film of HfO$_{2}$ on SiO$_{2}$-covered Si(001), Si atom (bonded to 4 O at 1.60 to 1.63 Å; 3.9 Å from the defect's centre; 1.7 Å into the amorphous SiO2 from the SiO2/HfO2 interface nearest the channel's upper face) at interstitial O (charge 0; 1.1 Å into the amorphous SiO2 from the Si/SiO2 interface at the channel's upper face) in a stack by PBEsol ΔSCF on HSE06 geometries (remark: atoms' shifts narrowly missed their lab check; one small model of the interface; atoms move off their sites; the frozen core made Si's shifts 12% too large in test molecules) -> Si 2p core-level shift relative to the same atom in the defect-free structure -0.05 eV, Si 2p ΔBE, initial-state part (with defect minus without, same atom) -0.06 eV, final-state relaxation contribution to the Si 2p BE shift vs. the same atom with no defect 0.01 eV